Calculated properties

a Si dangling bond (backed by three N) with added F near the interface of Si3N4 on GaN(1-100), 5.0 Å into the amorphous Si3N4 from interface 2
functional: DFT (r2SCAN)
remark: one site in one model; the site was built around H, so may be tight; a lower structure may be missing; not checked against measurements
E_b (>0 bound) vs. interstitial F at 4.7 Å in a-Si₃N₄, E_F = E_VBM(GaN): 2.08 eV
E_b (>0 bound) vs. interstitial F at 4.7 Å in a-Si₃N₄, E_F at mid-gap of GaN: 2.08 eV
F dissociation energy to an interstitial site 4.7 Å into a-Si₃N₄, E_F at the GaN CBM (positive if bound): 2.08 eV